Computed values

a free-standing (112) film of 8 cation layers cut from tetragonal (P42/nmc) ZrO2, indexed on a 3.6 × 3.6 × 5.2 Å cell, with 1 HCl taken up on each face per 37 Å² cell
functional: one-shot HSE06 on r²SCAN+rVV10 orbitals and geometries
remark: not checked against measurements; the bare film is only metastable; it may have no barrier to the lower form; sensitive to the arrangement of H; only metastable
ionization energy shift with respect to the bare film (referenced to the bulk band edge, average of both faces): 1.64 eV

a free-standing (011) film of 8 cation layers cut from monoclinic (P21/c) HfO2, with 1 × (3 O replaced by 2 N) on each face per 37 Å² cell
functional: r²SCAN+rVV10
remark: not checked against measurements
ionization energy shift with respect to the bare film (referenced to the bulk band edge, average of both faces): -1.01 eV